Simulation summary

Ca3Zn3BiP2H3 in R3
functional: r2SCAN
computed minimum direct band gap: 2.043 eV

ordered Ga$_{0.25}$Al$_{0.75}$N in P$\bar{4}$m2, (001) biaxial strain, ε = -1.2%
functional: PET-OMAD-S+D3(BJ) (machine-learned potential)
average volume per atom: 10.4 Å^3/atom

NiRhAl$_{2}$ in P4/mmm
functional: PBEsol
average volume per atom: 12.6 Å^3/atom

ordered In$_{0.75}$Al$_{0.25}$P$_{0.5}$As$_{0.5}$ in Amm2
functional: r2SCAN+D3(BJ)
average volume per atom: 25.3 Å^3/atom